First-principles data

4H-Ag (space group P63/mmc), (10-11) surface, 11.4 Å film
functional: MS-PBEl
remark: doubtful: it includes the strain energy of another functional's geometry
γ$_{surf}$: 0.89 J/m^2
lab value: Ag (Fm-3m): mean surface energy = 1.12 J/m² (solid at melting point)